Simulation summary

We ran MACE-MPA-0 (machine-learned potential) on In2GaP3 (space group I-4m2) and found that its formation energy is -0.28 eV atom⁻¹.
When orthorhombic Au₃Ag₃Sn₂ (space group Pmm2, orthorhombic) is calculated with rSCAN (remark: doubtful: it includes the strain energy of another functional's geometry), the formation energy is -0.01 eV atom⁻¹.
We ran r²SCAN on monoclinic Sn₄S₅SeTe₂ (space group Cm, monoclinic) (remark: doubtful: it includes the strain energy of another functional's geometry) and found that its formation energy is -0.36 eV atom⁻¹.
We ran rVV10 on VCrS4 (space group P-6m2) and found that its formation energy is -0.87 eV atom⁻¹.
When monoclinic YScSi₂O₇ (space group C2, monoclinic) is calculated with r²SCAN, the formation energy is -3.48 eV atom⁻¹.
We ran optB88-vdW on orthorhombic Au₃Sb (space group Pmm2, orthorhombic) (remark: doubtful: it includes the strain energy of another functional's geometry) and found that its formation energy is 0.11 eV atom⁻¹.
We ran MACE-MPA-0 (machine-learned potential) on In2Ga2SeTe3 (space group Fmm2) and found that its formation energy is -0.27 eV atom⁻¹.
We ran LDA on trigonal Ge₂SbGaTe₅ (space group P3m1, trigonal) (P3m1 order with 10% unlike pairs) (remark: doubtful: it includes the strain energy of another functional's geometry) and found that its formation energy is -0.05 eV atom⁻¹.